Computed values

- LaVO₂(IO₃)₄·H₂O (P2₁): DFT-r2SCAN electrons per atom (filled shells, H 1s) 0.4, band centre from the valence band top (filled shells, H 1s) -6.85 eV, electrons per atom (filled shells, I 5p) 2.2, band centre from the valence band top (filled shells, I 5p) -4.89 eV, electrons per atom (filled shells, O 2p) 4.9, band centre from the valence band top (filled shells, O 2p) -2.15 eV
- ZnVO₃ (Pnma): r2SCAN+U electrons per atom (filled shells, Zn 3d) 9.9, band centre from the valence band top (filled shells, Zn 3d) -5.50 eV, electrons per atom (filled shells, V 3d) 2.9, band centre from the valence band top (filled shells, V 3d) -3.46 eV, electrons per atom (filled shells, O 2p) 5.1, band centre from the valence band top (filled shells, O 2p) -3.77 eV
- LaFeCoP₂ (I-4m2): DFT-r2SCAN electrons per atom (filled shells, La 5d) 2.2, electrons per atom (filled shells, La 4f) 0.2, band centre from the Fermi level (filled shells, La 4f) -1.88 eV, electrons per atom (filled shells, Fe 3d) 7.1, band centre from the Fermi level (filled shells, Fe 3d) -2.14 eV, electrons per atom (filled shells, Co 3d) 8.0
- HfTiAs (P4/nmm): DFT-r2SCAN electrons per atom (filled shells, Hf 5d) 3.2, band centre from the Fermi level (filled shells, Hf 5d) -2.70 eV, electrons per atom (filled shells, Ti 3d) 3.1, band centre from the Fermi level (filled shells, Ti 3d) -1.59 eV, electrons per atom (filled shells, As 4s) 1.4, band centre from the Fermi level (filled shells, As 4s) -12.44 eV
- BaPt₂Al (R-3m): DFT-r2SCAN electrons per atom (filled shells, Ba 5p) 6.0, band centre from the Fermi level (filled shells, Ba 5p) -13.39 eV, electrons per atom (filled shells, Pt 5d) 9.2, band centre from the Fermi level (filled shells, Pt 5d) -3.08 eV, electrons per atom (filled shells, Al 3p) 2.2, band centre from the Fermi level (filled shells, Al 3p) -3.50 eV
- Er2Rh3Ge (R-3m): DFT-r2SCAN electrons per atom (filled shells, Ge 4p) 2.8, band centre from the Fermi level (filled shells, Ge 4p) -3.95 eV
- ZrZn₂Ga (P4/mmm): DFT-r2SCAN electrons per atom (filled shells, Zr 4d) 3.7, band centre from the Fermi level (filled shells, Zr 4d) -1.95 eV, electrons per atom (filled shells, Zn 3d) 9.9, band centre from the Fermi level (filled shells, Zn 3d) -7.31 eV, electrons per atom (filled shells, Ga 4s) 1.3, band centre from the Fermi level (filled shells, Ga 4s) -6.54 eV
- Rh4CuIn3 (P4/mmm): DFT-r2SCAN electrons per atom (filled shells, In 5p) 2.0, band centre from the Fermi level (filled shells, In 5p) -3.81 eV
- HfZr2Ni2Rh2As4 (Pm): DFT-r2SCAN electrons per atom (filled shells, Hf 5d) 3.0, band centre from the Fermi level (filled shells, Hf 5d) -3.00 eV, electrons per atom (filled shells, Zr 4d) 3.1, band centre from the Fermi level (filled shells, Zr 4d) -2.74 eV, electrons per atom (filled shells, Ni 3d) 8.9, band centre from the Fermi level (filled shells, Ni 3d) -2.16 eV
- RbHgFe2Cl8 (C2/m): r2SCAN+U+rVV10 electrons per atom (filled shells, Cl 3p) 5.6, band centre from the valence band top (filled shells, Cl 3p) -3.19 eV
- Cs₂NiPuO₆ (P-3m1): r2SCAN+U electrons per atom (filled shells, Cs 5p) 5.9, band centre from the valence band top (filled shells, Cs 5p) -6.77 eV, electrons per atom (filled shells, Ni 3d) 8.2, band centre from the valence band top (filled shells, Ni 3d) -2.88 eV, electrons per atom (filled shells, Pu 6d) 1.6, band centre from the valence band top (filled shells, Pu 6d) -4.04 eV
- CeAc2NiO6 (C2/m): r2SCAN+U electrons per atom (filled shells, Ac 6d) 1.1, band centre from the valence band top (filled shells, Ac 6d) -2.91 eV, electrons per atom (filled shells, Ac 5f) 0.4, band centre from the valence band top (filled shells, Ac 5f) -2.43 eV, electrons per atom (filled shells, O 2p) 4.7, band centre from the valence band top (filled shells, O 2p) -2.42 eV
- La2Ir4GaSb3 (P-4m2): DFT-r2SCAN electrons per atom (filled shells, Sb 5p) 3.2, band centre from the Fermi level (filled shells, Sb 5p) -4.47 eV
- Ni₅CuZn₃ (P-62m): DFT-r2SCAN electrons per atom (filled shells, Ni 3d) 9.0, band centre from the Fermi level (filled shells, Ni 3d) -1.70 eV, electrons per atom (filled shells, Cu 3d) 9.8, band centre from the Fermi level (filled shells, Cu 3d) -3.13 eV, electrons per atom (filled shells, Zn 3d) 10, band centre from the Fermi level (filled shells, Zn 3d) -7.41 eV
- Ni₅As (Cmmm): DFT-r2SCAN electrons per atom (filled shells, Ni 3d) 8.8, band centre from the Fermi level (filled shells, Ni 3d) -2.17 eV, electrons per atom (filled shells, As 4s) 1.7, band centre from the Fermi level (filled shells, As 4s) -12.73 eV, electrons per atom (filled shells, As 4p) 3.8, band centre from the Fermi level (filled shells, As 4p) -5.83 eV
- Y₂Cu₄Ga₃Ge (P-4m2): DFT-r2SCAN electrons per atom (filled shells, Y 4d) 2.1, band centre from the Fermi level (filled shells, Y 4d) -2.41 eV, electrons per atom (filled shells, Cu 3d) 9.7, band centre from the Fermi level (filled shells, Cu 3d) -3.51 eV, electrons per atom (filled shells, Ga 4s) 1.3, band centre from the Fermi level (filled shells, Ga 4s) -6.71 eV